Simulation summary

We ran RPBE//r2SCAN+rVV10 on the etch step (*O)SiF3 + Cl2(g) → *OCl + SiClF3(g) (Cl2 breaking the last Si-O back bond; once the site has reacted with 2 HF) on amorphous SiO2 surface with an F coverage of 4.1 nm⁻² (four-coordinate silicon site, initial bond distances 1.56, 1.57 and 1.57 Å to fluorine and 1.60 Å to oxygen, 1.45 nm² cell) (remark: r2SCAN+rVV10 missed its lab check on barriers; a lower path may exist; one patch of a glass that a learned potential made; one site of one small amorphous model; the surface is metastable, as it has a lower form) and found that its energy barrier from the adsorbed state is 2.95 eV, its ETS − E_separated reactants is 3.18 eV, its Ea,rev (from the adsorbed products) is 1.55 eV and its overall barrier including desorption (largest rise from any state to a later one) is 3.18 eV.